First-principles data

rhombohedral MgIrAs2 (R3m), at the lattice parameters of MgIrP2 | GGA-PBE | electronic density of states near the Fermi level (within about 0.2 eV): 0.486 states/eV per atom | ⟨vF⟩: 5.681 10⁵ m/s
tetragonal Pb2TiTaO6 (P4/mmm), -0.5% axial strain in the [100] direction | SevenNet-l3i5 (machine-learned potential) | strain energy per atom: 0.264 meV atom⁻¹ | stress along the uniaxial loading direction (positive for tension): -1.295 GPa
rhombohedral ordered Mg0.125Zn0.875O (R3m) | GGA-PBEsol | theoretical Eg (direct): 0.689 eV
trigonal CaTiMoO6 (P312), +1% axial strain in the [0001] direction | PET-MAD-S 1.6 (machine-learned potential) | cell volume per atom: 12.6 Å^3/atom
tetragonal ThIn4C4 (I4/m) | PET-OMat-S (machine-learned potential) (remark: without LO-TO splitting) | highest-frequency Γ mode without LO–TO splitting: 527 cm^-1
CdHgSSe (R3m), -4.5% biaxial strain in the (0001) plane | GGA-PBEsol | lattice constant a: 4.047 Å | lattice parameter c: 21.60 Å | theoretical density: 6.896 g/cm3 | mean nearest-neighbour distance: 2.528 Å | shortest bond length from Hg to its first coordination sphere: 2.534 Å | distance from mercury to the furthest atom in its first coordination sphere: 2.614 Å
trigonal Nb5WC3B3 (P3m1), at a pressure of 7.5 GPa | PET-MAD-S 1.6 (machine-learned potential) | cell volume per atom: 11.4 Å^3/atom
tetragonal ordered ZnS0.2Te0.8 (I4/mmm) | GGA-PBE (remark: doubtful) | theoretical density: 5.936 g/cm3 | lattice parameter c: 31.82 Å